Within an independent-particle absorption spectrum (r2SCAN, shifted to HSE06's gap), K3B6O10Cl in R3m (gap: HSE06, wavelength: 532, thickness: 500) is found to have a Abbe number of 72.3. InCl3 in C2/m was studied in an independent-particle absorption spectrum (r2SCAN+rVV10, shifted to G0W0's gap), where its Abbe number equals 47.9, its spread of the onset of absorption between polarisations equals 0.20 eV, its limiting solar efficiency of a film 500 nm thick equals 0.0 %, its absorption coefficient at 230 nm equals 0.00 per μm, its birefringence at 230 nm equals 0.029 and its refractive index at 230 nm equals 1.98. BiF₆Kr₂Sc in No. 225 (gap: HSE06, wavelength: 193, thickness: 500) was studied in an independent-particle absorption spectrum (r2SCAN, shifted to HSE06's gap), where its Abbe number equals 50.4. Within an independent-particle absorption spectrum (r2SCAN, shifted to HSE06's gap), HISr in No. 129 (gap: HSE06, wavelength: 532, thickness: 500) is found to have a Abbe number of 23.1. Within an independent-particle absorption spectrum (r2SCAN, shifted to G0W0's gap), La₂O₃S₂Ti in No. 8 (remark: on G0W0's gap) is found to have a Abbe number of 18.1, an absorption coefficient at 315 nm of 12.11 per μm, a birefringence at 315 nm of 1.084 and a refractive index at 315 nm of 3.11. K2Lu2HfO6 in C2/m (gap: HSE06, wavelength: 589, thickness: 500) was studied in an independent-particle absorption spectrum (r2SCAN+rVV10, shifted to HSE06's gap), where its Abbe number equals 47.1. Within an independent-particle absorption spectrum (r2SCAN, shifted to HSE06's gap), α-F₃Ga (gap: HSE06, wavelength: 589, thickness: 500) is found to have a Abbe number of 99.9. BeO₄W in No. 141 was studied in r2SCAN with independent particles and HSE06's gap, where its Abbe number equals 18.3. rutile O₂Sn in No. 136 (gap: HSE06, wavelength: 589, thickness: 500) was studied in an independent-particle absorption spectrum (r2SCAN, shifted to HSE06's gap), where its Abbe number equals 30.7. Within an independent-particle absorption spectrum (r2SCAN+rVV10, shifted to G0W0's gap), AlInO₃ in No. 194 is found to have a Abbe number of 57.0, a spread of the onset of absorption between polarisations of 0.66 eV, a limiting solar efficiency of a film 500 nm thick of 0.0 %, an absorption coefficient at 230 nm of 3.17 per μm, a birefringence at 230 nm of 0.056 and a refractive index at 230 nm of 2.04. Within an independent-particle absorption spectrum (PBEsol, shifted to HSE06's gap), Cd₂B₅O₉I·H₂O in No. 1 (gap: HSE06, wavelength: 532, thickness: 500) is found to have a Abbe number of 39.4. O₆Sb₂W in No. 7 (gap: HSE06, wavelength: 1310, thickness: 500) was studied in an independent-particle absorption spectrum (r2SCAN, shifted to HSE06's gap), where its Abbe number equals 14.1. antifluorite Li₂S in No. 225 (gap: HSE06, wavelength: 589, thickness: 500) was studied in an independent-particle absorption spectrum (r2SCAN, shifted to HSE06's gap), where its Abbe number equals 26.4. C₃Ge₂Si in No. 36 (gap: HSE06, wavelength: 589, thickness: 500) was studied in an independent-particle absorption spectrum (r2SCAN, shifted to HSE06's gap), where its Abbe number equals 26.5. ordered Mg₀.₇₅Zn₀.₂₅O in No. 139 (gap: HSE06, wavelength: 589, thickness: 500) was studied in an independent-particle absorption spectrum (r2SCAN, shifted to HSE06's gap), where its Abbe number equals 51.1. F₆Tl₂Zr in No. 164 (gap: HSE06, wavelength: 180, thickness: 500) was studied in an independent-particle absorption spectrum (r2SCAN+rVV10, shifted to HSE06's gap), where its Abbe number equals 38.9. AuRbS in No. 63 (gap: HSE06, wavelength: 589, thickness: 500) was studied in an independent-particle absorption spectrum (r2SCAN, shifted to HSE06's gap), where its Abbe number equals 14.2. BaClN₃ in No. 11 (gap: HSE06, wavelength: 589, thickness: 500) was studied in an independent-particle absorption spectrum (r2SCAN+rVV10, shifted to HSE06's gap), where its Abbe number equals 30.9.